| compound | case | theory | remark | stable charge state q for any E_F in the a-InGaZn4O7 gap [e] |
|---|---|---|---|---|
| In_Al point defect close to the interface of amorphous Al2O3 on amorphous InGaZn4O7 | within a-Al2O3, 2.1 Å beyond interface 1, first shell of 4 O | HSE06 hybrid DFT | one site in one model; shallow levels aren't counted | 0.00 |
| defect complex V_O + 2 H near the heterointerface of an amorphous HfO2 film on amorphous InGaZn4O7 | at a depth of 1.8 Å in amorphous InGaZn4O7 from interface 1 | HSE06 hybrid DFT | one site in one model; shallow levels aren't counted; the passivant doesn't stay bonded at the defect | 4 |